Computed values

[RPBE] AgInTe2 (I-42d), (110) surface (remark: on (110), C nearest to In, O to In and Te): energy of CO2's fragments side by side in RPBE = 2.40 eV
[RPBE] (001)-oriented Zn4NiZr surface (Pmma) (remark: on the Ni side of (001), C next to Ni, O to Zr): energy of CO2's fragments side by side in RPBE = -2.64 eV
[RPBE] (011)-oriented Zn5CuZr surface (Pnma) (remark: on (011), C next to Zn, O to Zn and Zr): energy of CO2's fragments side by side in RPBE = -0.65 eV
[RPBE] HfGa (Pbcm), (100) surface (remark: on (100), C next to Hf, O to Ga and Hf): energy of CO2's fragments side by side in RPBE = -1.54 eV
[RPBE] (10-2)-oriented In3Rh7 surface (P2_1/m) (remark: on (10−2), C next to Rh, O to In and Rh): energy of CO2's fragments side by side in RPBE = 0.28 eV